Simulation summary

When chalcopyrite CdGeAs2 in I-42d is calculated with r2SCAN+rVV10, the volume is 25 Å³ per atom.
We ran revPBE+D3 on Ge and found that its bulk modulus is 65 GPa. When it is measured, the bulk modulus is 75 GPa (4-coordinated).